rev-vdW-DF2 gives iPr-amd adsorbed on Al/Cu-terminated η2-CuAl(001) (axes b < c < a) (iPr-amd: N,N'-diisopropylacetamidinate) (remark: this method missed its lab check) a formation energy taking CH4(g), NH3(g) and H2(g) as reference states of 4.52 eV.